First-principles data

## H adsorbed on clean Si(100)-p(2×2) with tilted dimers, 8.5 atoms/nm², cell area 1.18 nm²
r²SCAN+rVV10 results
remark: a rebuilt layer, which a real surface needn't reach
mean Bader charge per added hydrogen atom bonded to 1 Si: -0.67 e
mean length of the H-Si bonds formed by added H with Si coordination number 1: 1.492 Å